Calculated properties

We ran GW (G₀W₀@r2SCAN) on Sr3Ga3Ge2NbO14 [P321] and found that its calculated min. direct gap is 5.92 eV, its quasiparticle renormalization factor Z at the VBM is 0.76, its Z factor at the conduction band edge is 0.81, its bandgap calculated with spin–orbit coupling (SOC) is 5.88 eV and its calculated minimum vertical band gap in the presence of SOC is 5.92 eV.